When Ag segregated at the Σ9 (114)[1-10] symmetric tilt grain boundary in fcc Cu (1.08 nm² per solute atom) is calculated with DFT-PBEsol (remark: the same calculation in r2SCAN missed its lab check), the segregation energy at the preferred site with respect to the substitutional position in bulk Cu (negative = exothermic) is -0.48 eV.